Simulation summary

NaW7 (P-4m2) by PBE+rVV10L (remark: doubtful: it includes the strain energy of another functional's geometry) → energy of mixing from Na and W in the Pm-3n structure 565.8 meV/atom
Na3W5 (R32) by PBE+rVV10L (remark: doubtful: it includes the strain energy of another functional's geometry) → energy of mixing from Na and W in the Pm-3n structure 1370 meV/atom